Simulation summary

According to r²SCAN, Pd4PbAs3 in Imm2 has a bulk modulus K of 118 GPa. According to r²SCAN, UCoSn in P6̄2m has a bulk modulus K of 108 GPa.